Calculated properties

According to LDA on r²SCAN+rVV10 geometries, a freestanding rutile-type TiO2 (P42/mnm) nanosheet with (101) faces and a thickness of 6 cation layers (1 × (one O → 2 Cl) per face, 2×1 cell, 50 Å²) (remark: not checked against measurements; these methods wrongly put other TiO2 phases below rutile) has an energy with respect to rutile-structured (P42/mnm) bulk and isolated gas-phase HCl and H2O at 0 K of 221.2 meV per cation.